formula & space group & case & lab value & method & result \\
\hline
MgAsO3 & R-3 & - & - & r2SCAN & hole mass (harmonic mean over directions) 2.081 m_e \\
Mg$_{3}$ZrTi$_{2}$Pd$_{6}$ & #71 & - & - & PBEsol & volume 15.9 Å³/atom \\
rhombohedral BaSrSe2O6 & R-3 & - & - & r2SCAN & lowest optical phonon at the zone centre (negative if imaginary) 71.10 cm⁻¹ \\
Ti$_{4}$AlSiN$_{2}$ & #187 & - & - & r2SCAN & resistivity from phonons at 300 K (in the basal plane) 19.91 μΩ cm; resistivity from phonons at 300 K (along c) 61.46 μΩ cm; electron-phonon coupling constant λ 0.387; electrons' mean free path at 300 K 5.566 nm \\
YPd$_{2}$Al & #194 & - & - & LAK & density of states within about 0.2 eV of the Fermi level 0.547 states/eV per atom \\
CsCdBiBr6 & P312 & - & - & PBEsol & lowest optical phonon at the zone centre (negative if imaginary) 22.11 cm⁻¹; mean electronic relative permittivity 3.492; long-wavelength refractive index (mean over directions) 1.869; birefringence (extraordinary less ordinary index) -0.213 \\
moncheite (platinum ditelluride) & - & +0.75% shear, axes [1$\bar{1}$00] and [11$\bar{2}$0] & - & r2SCAN & lowest optical phonon at the zone centre (negative if imaginary) 109.7 cm⁻¹ \\
ordered Sc$_{0.75}$Al$_{0.25}$N & #221 & at p = 10 GPa & - & GW (G₀W₀@HSE06) & theoretical smallest direct gap 1.685 eV \\
titanium trialuminide & #2 & - & TiAl3 (I4/mmm): density = 3.4 g/cm³ & PBEsol & density 3.435 g/cm³; mean distance to the nearest neighbour 2.696 Å; mean distance from Ti to its 12 nearest neighbours 2.810 Å \\
NaAgTe & #216 & - & - & PBEsol & hole mass (harmonic mean over directions) 0.154 m_e; shear modulus (Hill average) 13.54 GPa; Young's modulus (Hill average) 36.25 GPa; elastic constant C11 52.11 GPa; elastic constant C12 30.19 GPa \\
SnCuP & P-62m & - & - & HSE06 & theoretical band gap 0.00 eV \\
Ba2InO3Br & P4/nmm & - & - & GW (G₀W₀@PBE) & theoretical band gap 3.07 eV \\